DFT results

Formula; Symmetry; System; Method; Remark; Surface energy [J/m2]
(100)-oriented Ag2S3 surface; Fdd2, #43; d_slab = 9.0 Å; LDA; doubtful: it includes the strain energy of another functional's geometry; 0.42